Simulation summary

the reaction TiCpCl3* → Ti(cyclo[CCHCHCHCH])Cl3* + H* on Al-terminated Al3Ti(110) precovered with 17.1 H per nm² (1.4 nm² cell) was studied in rev-vdW-DF2 (remark: the surface itself rearranges; the layer rearranges into a higher form than its reference, and a lower one may exist; the search may have missed a lower arrangement of the layer), where its C-H distance in the transition state (breaking bond) equals 1.46 Å, its magnitude of the transition state's imaginary frequency (rigid slab) equals 1101 cm-1, its net Bader charge on the adsorbate in the transition state equals -1.78 e and its zero-point correction to the forward barrier equals -0.21 eV.
CH₃OH* → CH₂OH* + H* over Mo(110) carrying 1.1 PhMe/nm² (1.75 nm² cell) was studied in rev-vdW-DF2, where its C-H distance in the transition state (breaking bond) equals 1.47 Å, its magnitude of the transition state's imaginary frequency (rigid slab) equals 1082 cm-1, its net Bader charge on the adsorbate in the transition state equals -0.41 e and its zero-point correction to the forward barrier equals -0.17 eV.
Within rev-vdW-DF2, CH₃N(CH₂)CH₃(ads) → CH₃N(CH₂)CH₂(ads) + H(ads) on Al/Cu-terminated η2-CuAl(001) in the b < c < a axis setting is found to have a C-H distance in the transition state (breaking bond) of 1.54 Å, a magnitude of the transition state's imaginary frequency (rigid slab) of 1287 cm-1, a net Bader charge on the adsorbate in the transition state of -1.34 e and a zero-point correction to the forward barrier of -0.20 eV.
the reaction CH3OH* → CH2OH* + H* on Al-terminated NiAl(100) was studied in rev-vdW-DF2, where its C-H distance in the transition state (breaking bond) equals 1.47 Å, its magnitude of the transition state's imaginary frequency (rigid slab) equals 1301 cm-1, its net Bader charge on the adsorbate in the transition state equals -0.88 e and its zero-point correction to the forward barrier equals -0.20 eV.
Within rev-vdW-DF2, the surface reaction CH₃N(CH)CH₂_ads → CH₃N(CH)CH_ads + H_ads on single-crystal Pt(111) is found to have a C-H distance in the transition state (breaking bond) of 1.47 Å, a magnitude of the transition state's imaginary frequency (rigid slab) of 973 cm-1, a net Bader charge on the adsorbate in the transition state of 0.14 e and a zero-point correction to the forward barrier of -0.19 eV.
the loss of one H atom from adsorbed CH₃N(CH₂)CH₃ to the Al/Ru-terminated RuAl(110) surface, leaving CH₃N(CH)CH₃* and H* was studied in rev-vdW-DF2, where its C-H distance in the transition state (breaking bond) equals 1.54 Å, its magnitude of the transition state's imaginary frequency (rigid slab) equals 819 cm-1, its net Bader charge on the adsorbate in the transition state equals -0.40 e and its zero-point correction to the forward barrier equals -0.13 eV.
Ir(acac)3* -> Ir(CH₃C(O)CC(CH₃)O)(acac)2* + H* on Ir(211), CH₃ precoverage 5.5 per nm² (1.82 nm² cell, acac: acetylacetonate) was studied in rev-vdW-DF2, where its C-H distance in the transition state (breaking bond) equals 1.63 Å, its magnitude of the transition state's imaginary frequency (rigid slab) equals 920 cm-1, its net Bader charge on the adsorbate in the transition state equals -0.19 e and its zero-point correction to the forward barrier equals -0.20 eV.
hydrogen loss from adsorbed CH₃N(CH₃)CH₂C(CH₂)O (CH₃N(CH₃)CH₂C(CH₂)O* → CH₃N(CH₃)CHC(CH₂)O* + H*) on the Ni/Si-terminated NiSi(010) slab with bulk axes b < a < c was studied in rev-vdW-DF2, where its C-H distance in the transition state (breaking bond) equals 1.60 Å, its magnitude of the transition state's imaginary frequency (rigid slab) equals 515 cm-1, its net Bader charge on the adsorbate in the transition state equals -1.03 e and its zero-point correction to the forward barrier equals -0.20 eV.
the reaction cyclo[C(CH)CHCHCHCH]* + O* → cyclo[C(C)CHCHCHCH]* + OH* on Rh(100) was studied in rev-vdW-DF2, where its C-H distance in the transition state (breaking bond) equals 1.37 Å, its H-O distance in the transition state (forming bond) equals 1.24 Å, its magnitude of the transition state's imaginary frequency (rigid slab) equals 1439 cm-1, its net Bader charge on the adsorbate in the transition state equals -0.97 e and its zero-point correction to the forward barrier equals -0.08 eV.
Within rev-vdW-DF2, splitting of chemisorbed CH₃CH(CH₂)CH₃ into adsorbed CH₃C(CH₂)CH₃ and a hydrogen adatom on Al-terminated Ni₂Al₃(10-11) (remark: the barrier may be too low, as DFT didn't follow the whole path) is found to have a C-H distance in the transition state (breaking bond) of 2.06 Å, a magnitude of the transition state's imaginary frequency (rigid slab) of 175 cm-1, a net Bader charge on the adsorbate in the transition state of -0.86 e and a zero-point correction to the forward barrier of -0.14 eV.
the dissociation of adsorbed CH₃CH₂OH to adsorbed CH₂CH₂OH and H on Ru(0001) with 2.5 preadsorbed acetylacetonate ligands per nm² (1.59 nm² cell, acac: acetylacetonate) was studied in rev-vdW-DF2, where its C-H distance in the transition state (breaking bond) equals 1.59 Å, its magnitude of the transition state's imaginary frequency (rigid slab) equals 889 cm-1, its net Bader charge on the adsorbate in the transition state equals -0.03 e and its zero-point correction to the forward barrier equals -0.13 eV.
Within rev-vdW-DF2, the reaction Co(Me-amd)2* → Co(CH3NC(CH3)NCH2)(Me-amd)* + H* on Co/Si-terminated CoSi2(110) (Me-amd: N,N'-dimethylacetamidinate) is found to have a C-H distance in the transition state (breaking bond) of 1.47 Å, a magnitude of the transition state's imaginary frequency (rigid slab) of 848 cm-1, a net Bader charge on the adsorbate in the transition state of -1.23 e and a zero-point correction to the forward barrier of -0.13 eV.
Within rev-vdW-DF2, the reaction Cu(hfac)2* → Cu(CF3C(O)CC(CF3)O)(hfac)* + H* on Al/Cu-terminated θ-CuAl2(101) (hfac: hexafluoroacetylacetonate) (remark: the surface itself rearranges; the barrier may be far too high, as the path may not begin at the reactant's lowest pose; it probably has a faster way to split) is found to have a C-H distance in the transition state (breaking bond) of 1.59 Å, a magnitude of the transition state's imaginary frequency (rigid slab) of 1171 cm-1, a net Bader charge on the adsorbate in the transition state of -3.19 e and a zero-point correction to the forward barrier of -0.21 eV.
the reaction Zr(C2H5)CpCl2* → Zr(C2H4)CpCl2* + H* on Al-terminated D023-ZrAl3(110) was studied in rev-vdW-DF2 (remark: the barrier may be too low, as DFT didn't follow the whole path; the barrier may be far too high, as the path may not begin at the reactant's lowest pose), where its C-H distance in the transition state (breaking bond) equals 2.21 Å, its magnitude of the transition state's imaginary frequency (rigid slab) equals 363 cm-1, its net Bader charge on the adsorbate in the transition state equals -1.18 e and its zero-point correction to the forward barrier equals -0.15 eV.
Within rev-vdW-DF2, C–H bond scission in C5H6* to give C5H5* and H* on Cu(111) is found to have a C-H distance in the transition state (breaking bond) of 1.50 Å, a magnitude of the transition state's imaginary frequency (rigid slab) of 1123 cm-1, a net Bader charge on the adsorbate in the transition state of -0.26 e and a zero-point correction to the forward barrier of -0.18 eV.
the decomposition of HCN* to CN* + H* on the Al/Co termination of CoAl(110) in the presence of preadsorbed aluminum (14.3 atoms/nm²) (0.91 nm² cell) was studied in rev-vdW-DF2, where its C-H distance in the transition state (breaking bond) equals 1.52 Å, its magnitude of the transition state's imaginary frequency (rigid slab) equals 749 cm-1 and its zero-point correction to the forward barrier equals -0.18 eV.